Relaxed structures from a DFT study of interstitial O near the interface of amorphous Al2O3 on amorphous InGaZnO4

They can include metastable forms and reference structures, such as a clean host or a free molecule. Learned potentials proposed many of the starting structures, and made any amorphous part.

A periodic cell (Al104Ga40In40O317Zn40, charge +1, net moment 1 μB), relaxed in HSE06:
541
Lattice="11 11 0 -11 11 0 0 0 25.6374" pbc="T T T"
O -3.422 9.45 0.22
O 7.562 9.457 0.217
O 0.268 9.905 0.234
O 0.26 20.897 0.214
Ga -2.718 3.744 0.295
Ga -2.727 14.753 0.339
In 2.565 3.94 0.475
In 2.57 14.947 0.501
O -5.313 7.179 0.646
O 5.658 7.172 0.588
Zn -4.086 11.216 0.66
Zn 6.9 11.217 0.667
Zn 3.539 11.541 0.678
Zn -7.459 11.555 0.67
In -1.599 20.069 1.043
O -2.048 5.327 1.058
In -7.436 7.512 1.073
In 3.558 7.499 1.069
O 1.378 7.703 1.113
In -1.594 9.073 1.056
Ga -5.324 16.292 1.055
O -2.033 16.323 1.108
Ga 5.673 16.299 1.074
O 1.38 18.705 1.12
In -0.068 6.124 1.171
O -5.108 14.221 1.174
O 5.828 14.217 1.166
In -0.058 17.129 1.164
O 3.821 5.382 1.264
O 3.824 16.39 1.292
O -1.921 2.684 1.59
Zn -0.01 2.875 1.59
O -7.662 9.807 1.579
O 3.333 9.791 1.565
O -7.957 13.207 1.643
O 3.057 13.203 1.639
O -1.921 13.671 1.624
Zn -0.018 13.882 1.634
O 0.376 0.948 1.7
O 0.393 11.95 1.738
Zn -9.541 9.645 1.812
Zn 1.459 9.634 1.836
O 0.911 4.456 2.183
O 0.917 15.468 2.189
O -5.184 11.284 2.328
O 5.785 11.285 2.314
O -1.347 7.52 2.512
O -2.195 10.556 2.482
O 8.794 10.566 2.462
O -1.346 18.538 2.519
Ga -5.173 13.105 2.57
Ga 5.798 13.105 2.566
O -4.638 16.573 2.846
O -4.633 5.559 2.858
Zn -2.583 5.785 2.922
Zn -2.568 16.805 2.957
O -6.714 7.696 3.076
O 4.284 7.694 3.063
Ga -0.633 11.281 3.093
Ga 10.364 11.286 3.067
Ga -8.147 13.016 3.44
Ga 2.838 13.015 3.438
Zn -2.147 2.852 3.505
O 0.402 9.708 3.49
In -6.732 9.875 3.461
In 4.264 9.869 3.454
Zn -2.144 13.852 3.532
O 0.408 20.725 3.482
O 1.062 6.701 3.691
O 1.063 17.71 3.707
O -3.831 13.044 3.83
O 7.166 13.04 3.794
Ga -0.257 7.957 3.949
O -6.391 13.661 3.877
O 4.595 13.658 3.883
Ga -0.25 18.976 3.946
Ga 1.354 4.858 3.964
Zn -6 15.668 3.98
Zn 4.987 15.671 3.984
Ga 1.349 15.868 3.974
In -3.622 10.899 4.137
In 7.373 10.905 4.12
O -8.093 11.342 4.129
O 2.894 11.333 4.109
O -1.712 4.549 4.247
Zn 2.878 7.105 4.266
In -4.995 7.326 4.294
In 6.006 7.323 4.278
O -1.693 15.542 4.274
Zn 2.879 18.112 4.275
O 1.65 2.998 4.375
O -4.979 9.381 4.406
O 6.024 9.38 4.389
O 1.637 14.001 4.37
O -0.886 1.451 4.465
O -0.882 12.446 4.489
O 3.213 5.174 4.561
O 3.207 16.175 4.572
O -3.115 6.905 5.009
Zn -9.392 10.18 5.032
Zn 1.607 10.169 5.032
O -3.111 17.89 4.986
O -8.036 8.826 5.132
O 2.969 8.821 5.119
O -2.25 10.067 5.503
O 8.739 10.068 5.485
Ga -5.294 13.398 5.505
Ga 5.686 13.403 5.511
O -4.827 15.201 5.527
O 6.164 15.2 5.524
Zn 0.134 2.953 5.676
O -0.375 8.105 5.739
Zn 0.125 13.961 5.682
O -0.383 19.116 5.739
O 0.856 4.908 5.882
In -2.762 5.008 5.944
O -4.436 11.864 5.941
O 6.561 11.874 5.926
O 0.855 15.914 5.894
In -2.76 16.001 5.959
O -5.956 6.84 6.128
O 5.057 6.84 6.118
In 2.788 4.034 6.373
In 2.783 15.042 6.386
In -1.231 11.537 6.491
In 9.766 11.535 6.464
In -2.361 19.225 6.547
In -2.347 8.23 6.573
O -6.862 13.322 6.585
O 4.127 13.324 6.591
Zn 0.278 6.538 6.72
O -10.188 10.738 6.723
O 0.827 10.74 6.724
Zn 0.271 17.549 6.72
In -7.139 8.303 6.939
In 3.867 8.296 6.926
O -1.268 2.592 7.022
O -1.272 13.597 7.039
Zn -8.258 11.944 7.126
Zn 2.73 11.942 7.118
O 1.493 2.534 7.192
O 1.488 13.541 7.197
O -6.858 10.4 7.308
O 4.15 10.393 7.287
Zn -5.371 5.399 7.384
O -1.61 6.305 7.363
Zn -5.369 16.4 7.383
O -1.621 17.316 7.363
O 1.735 7.698 7.606
O 1.721 18.705 7.62
In -4.631 10.82 7.677
In 6.367 10.816 7.655
O -3.574 4.433 7.774
O -3.945 8.816 7.809
O 7.057 8.814 7.794
O -3.572 15.436 7.791
Ga 0.824 9.31 7.916
Ga 0.818 20.321 7.928
O 3.99 4.499 7.997
O 3.988 15.497 8.012
O 8.437 11.42 8.129
O -2.558 11.419 8.154
In -2.909 13.559 8.51
In 8.087 13.552 8.483
Ga -6.577 13.724 8.549
O -0.866 9.054 8.634
O -4.912 12.886 8.648
O 6.083 12.89 8.648
Ga 4.412 13.72 8.565
O -0.865 20.075 8.672
In 0.251 3.018 8.82
In 0.246 14.024 8.822
Zn -2.449 5.507 9.002
O -6.807 8.332 9.032
O 4.198 8.33 9.022
Zn -2.446 16.52 9.012
O -7.662 12.182 9.135
O 3.339 12.165 9.115
Ga -7.116 10.23 9.2
Ga 3.889 10.225 9.178
O -5.084 6.112 9.278
O 5.919 6.12 9.278
O 1.978 9.773 9.349
O -9.026 9.781 9.358
O -0.031 1.106 9.581
O -1.571 3.78 9.615
Zn 2.266 7.611 9.573
In -4.709 8.14 9.639
In 6.299 8.145 9.635
O -0.028 12.099 9.565
O -1.559 14.799 9.634
Zn 2.25 18.602 9.584
O -5.301 10.385 9.793
O 5.705 10.377 9.773
O 1.697 3.898 9.996
In -1.63 10.928 9.987
In 9.375 10.907 9.953
O 1.667 14.901 10.027
Ga -1.009 7.896 10.125
Zn 1.676 11.516 10.149
O -2.668 7.049 10.218
Zn -9.333 11.512 10.175
O -2.672 18.066 10.229
Ga -1.013 18.913 10.166
Ga 4.713 5.3 10.377
O 0.5 6.933 10.389
O -6.454 14.442 10.363
O 4.511 14.438 10.379
Ga 4.692 16.297 10.366
O 0.486 17.932 10.407
Zn 6.146 12.226 10.54
Zn -4.86 12.248 10.553
O -2.907 12.505 10.589
O 8.097 12.473 10.584
O 3.225 6.439 10.772
O 3.216 17.434 10.772
Ga 2.896 3.014 11.163
Ga 2.864 14.029 11.203
O -1.246 9.363 11.291
O -1.25 20.385 11.324
In 1.257 5.346 11.576
In 1.192 16.334 11.612
In -1.819 2.837 11.701
O -8.813 12.435 11.741
O 2.19 12.415 11.731
In -1.802 13.851 11.729
O -7.62 9.374 11.864
O 3.389 9.367 11.876
O -5.556 5.936 12.026
O 5.447 5.942 12.038
Zn -3.464 6.261 11.953
Ga -6.778 7.524 11.987
Ga 4.231 7.525 12
O -5.107 8.486 11.953
O 5.896 8.494 11.963
Zn -3.448 17.275 11.976
O -0.07 3.741 12.161
O -5.744 12.219 12.239
O 5.287 12.216 12.235
O -0.056 14.704 12.26
O -2.862 4.52 12.409
Zn -5.999 10.332 12.407
Zn 5.005 10.336 12.42
O -2.89 15.515 12.397
O 2.875 4.257 12.486
O 2.841 15.272 12.527
O -0.83 1.165 12.838
O -0.868 12.097 12.79
Ga 0.992 1.316 13.119
Ga -1.198 8.908 13.076
Ga 0.952 12.264 13.072
Ga -1.2 19.935 13.118
O -2.7 7.739 13.209
O -2.695 18.754 13.218
Zn 4.365 4.895 13.441
O 0.558 8.253 13.42
Ga -8.706 9.131 13.357
Ga 2.287 9.121 13.35
Zn 4.363 15.903 13.442
O 0.554 19.295 13.45
O 3.266 7.351 13.533
O 3.28 18.374 13.531
O 0.693 5.569 13.675
Ga -5.061 13.031 13.699
Ga 5.968 13.046 13.684
O 0.585 16.624 13.655
Ga -4.311 8.428 13.756
Ga 6.699 8.444 13.765
O -3.214 13.18 13.782
O 7.819 13.21 13.815
Al 0.008 3.998 13.902
O 1.509 10.739 13.947
O -9.447 10.782 13.951
O -5.124 14.834 14.039
O 5.888 14.844 14.016
Al 0.061 15.001 14.043
Al -3.23 4.07 14.073
O -4.752 10.174 14.076
O 6.264 10.193 14.081
Al -3.241 15.053 14.06
O 1.014 13.542 14.338
O 1.032 2.652 14.362
Al 0.707 6.959 14.647
O -1.499 9.928 14.552
O 9.492 9.934 14.606
Al 0.648 17.988 14.668
In -1.694 12.067 14.781
In 9.319 12.052 14.8
O -1.55 14.801 14.84
O -1.5 3.914 14.858
O -3.518 16.582 15.034
O -3.518 5.569 15.072
O -7.882 9.24 15.132
O 3.096 9.225 15.131
O -5.215 7.605 15.242
O 5.746 7.618 15.219
Al -7.356 7.513 15.343
Al 3.674 7.514 15.335
O 4.152 5.702 15.368
O -5.672 12.438 15.384
O 5.338 12.463 15.361
O 4.141 16.712 15.355
O -0.767 7.212 15.557
O -0.795 18.245 15.63
Al 1.933 10.428 15.689
Al -9.037 10.451 15.688
Al -4.806 10.915 15.676
Al 6.201 10.947 15.675
Al -5.161 5.724 15.843
O 2.002 6.77 15.795
O 3.085 14.413 15.829
Al -5.145 16.682 15.83
O 1.98 17.776 15.757
O 3.092 3.411 15.881
Al -2.314 6.472 16.043
Al -1.144 8.947 15.97
Al 1.405 2.543 16.126
Al 2.519 5.06 16.144
Al 1.421 13.534 16.081
O 0.678 15.269 16.117
Al 2.464 16.056 16.095
Al -2.364 17.501 16.067
Al -1.164 19.981 16.077
O -3.16 11.294 16.211
O 7.837 11.327 16.231
O -8.744 12.021 16.326
O 2.243 12 16.313
O -0.469 1.893 16.411
O 0.729 4.28 16.443
O -2.745 8.227 16.395
O 8.187 8.259 16.369
O 0.44 9.647 16.427
Al -6.378 13.752 16.426
Al 4.621 13.784 16.383
O 0.471 20.684 16.389
O -0.455 12.868 16.467
Al -1.159 3.579 16.683
Al -1.153 14.575 16.654
O -5.439 9.73 16.81
O 5.54 9.775 16.8
O -5.227 15.096 16.782
O 5.75 15.127 16.778
Al 6.505 8.227 16.925
Al -4.43 8.218 16.958
O -2.044 5.17 17.239
O -2.903 13.776 17.244
O 8.079 13.838 17.228
O -2.068 16.131 17.183
O -7.04 7.665 17.296
O 4.003 7.692 17.297
O -4.316 6.398 17.395
O -4.332 17.403 17.354
Al -3.715 4.361 17.611
Al -3.687 15.287 17.614
O -8.262 10.176 17.702
O 2.72 10.164 17.703
Al -6.802 9.309 17.843
Al -3.083 12.12 17.774
Al 7.923 12.179 17.773
O 2.618 5.228 17.924
Al 4.202 9.341 17.851
O -6.667 12.933 17.944
O 4.319 12.941 17.885
O 2.533 16.214 17.866
O 1.54 2.534 18.122
Al 0.982 9.576 18.135
Al 2.646 12.079 18.129
O 1.547 13.586 18.06
Al 0.985 20.595 18.098
Al -8.337 12.06 18.165
Al 2.786 6.906 18.326
Al 2.729 17.882 18.331
O -0.712 3.478 18.527
Al 1.106 4.313 18.45
O -0.674 14.515 18.489
O 1.423 7.943 18.624
O -4.491 11.488 18.642
O 6.509 11.557 18.648
Al -0.113 12.789 18.609
Al 1.145 15.313 18.616
O 1.377 18.96 18.563
O -0.815 20.1 18.555
Al -0.095 1.79 18.733
O -4.186 8.499 18.737
O 6.72 8.502 18.713
O -0.728 9.042 18.746
O -1.655 11.771 18.747
O 0.88 11.219 18.847
O 9.334 11.821 18.767
O 0.093 5.723 18.913
O -10.135 11.193 18.881
O 0.118 16.761 18.857
Al -3.79 17.79 19.131
Al -1.566 5.016 19.216
Al -3.746 6.793 19.198
Al -1.531 16.059 19.19
O -3.535 4.761 19.329
O -3.506 15.747 19.309
O -2.053 17.843 19.304
Al -0.302 18.445 19.258
Al -0.212 7.392 19.366
Al 5.14 12.55 19.424
O -2.002 6.82 19.526
Al -5.824 12.491 19.474
O -6.432 9.332 19.626
O 4.544 9.374 19.644
Al -1.512 10.294 19.701
Al 9.484 10.302 19.659
Al -4.6 9.958 19.806
Al 6.382 9.977 19.773
O 3.511 6.743 19.939
O -7.634 11.891 19.887
O 3.372 11.959 19.852
O 3.454 17.744 19.943
O 1.83 4.257 20.289
O 1.841 15.261 20.343
O -5.052 6.397 20.351
O 5.995 6.388 20.366
O 0.417 12.94 20.439
O -4.843 13.733 20.404
O 5.978 13.821 20.438
O 0.438 1.901 20.513
O 7.987 10.149 20.504
O -2.997 10.196 20.55
Al -6.161 7.767 20.738
Al 0.946 11.257 20.726
Al 3.169 5.263 20.763
Al 4.864 7.753 20.768
O 2.108 9.874 20.839
Al -10.026 11.18 20.756
Al -4.735 15.573 20.756
Al 6.109 15.637 20.775
O -8.916 9.758 20.866
Al -7.225 10.485 20.943
Al 3.806 10.583 20.907
O -5.429 11.333 20.886
O 5.568 11.376 20.86
O -1.213 15.727 20.919
O -1.33 4.574 20.951
Al 2.929 16.481 21.044
O 0.117 18.483 20.983
O 0.537 7.186 21.117
O -0.521 10.328 21.121
O -0.566 21.363 21.098
O -6.477 15.4 21.424
Al 1.329 3.018 21.457
O -4.792 8.773 21.456
O 6.154 8.812 21.485
Al 1.264 14.022 21.474
O 4.353 15.575 21.618
Al -0.117 5.615 21.773
Al 1.723 8.423 21.794
Al -4.385 12.668 21.843
Al 6.546 12.661 21.804
Al 0.049 16.804 21.788
Al 1.668 19.169 21.772
O -7.387 8.219 22.011
O 3.529 8.178 22.025
Al 7.58 9.614 22.135
Al -3.426 9.624 22.159
O 8.21 13.285 22.233
O 1.811 17.269 22.155
O -3.878 4.827 22.304
O -2.695 13.329 22.281
O -3.743 15.837 22.289
Al -2.268 4.07 22.371
O 2.452 5.807 22.418
Al -2.058 15.182 22.394
O 0.98 11.514 22.54
O -8.309 13.46 22.486
O 2.668 13.482 22.495
O 0.48 4.063 22.608
O -10 11.436 22.567
O 0.364 14.947 22.643
O 3.857 10.95 22.735
O -7.138 10.931 22.756
Al -0.411 10.289 22.914
Al 4.124 14.388 22.914
Al -6.896 14.47 22.946
Al -0.4 21.218 22.88
O -1.264 5.981 23.04
O -1.941 9.086 22.999
O 9.044 9.068 22.984
O -4.034 11.102 23.018
O 6.972 11.099 23.01
O 5.579 13.397 23.116
O -5.398 13.452 23.114
O -1.202 16.946 23.077
O 0.786 8.912 23.275
Al -8.525 11.866 23.308
Al 2.46 11.881 23.304
O 0.745 19.822 23.271
O 2.914 5.052 23.372
O 5.101 6.45 23.472
O -5.996 6.418 23.614
Al -6.864 7.892 23.638
Al 4.157 7.874 23.636
Al -4.443 5.752 23.718
Al -5.666 10.812 23.732
Al 5.331 10.821 23.731
Al -4.364 16.744 23.682
Al -1.75 7.472 23.772
Al -1.709 18.461 23.757
Al 8.647 12.653 23.856
Al -2.279 12.755 23.907
O -1.716 3.518 24.129
O -3.441 7.159 24.186
O -5.644 9.107 24.239
O 5.341 9.114 24.237
O -1.005 11.539 24.211
O 9.961 11.499 24.168
O -1.687 14.552 24.248
O -3.403 18.162 24.19
Al 0.061 3.913 24.303
Al 0.095 14.925 24.351
O 2.812 7.983 24.737
O -6.938 14.357 24.746
O 4.043 14.471 24.68
O 2.822 19.039 24.766
Al 1.035 8.391 25.022
O -8.857 11.533 24.964
O 2.143 11.521 24.955
Al -5.286 13.606 25.009
Al 5.691 13.639 25.017
Al 1.036 19.376 25.009
O -4.317 4.598 25.095
O -4.309 15.625 25.094
O 0.912 5.105 25.241
O -0.732 7.668 25.207
Al -4.456 8.21 25.201
Al 6.555 8.209 25.178
O -5.797 11.78 25.22
O 5.178 11.803 25.209
O -3.5 12.944 25.188
O 7.482 12.949 25.171
O 0.995 16.13 25.227
O -0.741 18.651 25.231
O 0.54 2.543 25.282
O 0.591 13.565 25.349
Al 0.428 0.722 25.472
Al 0.447 11.74 25.517
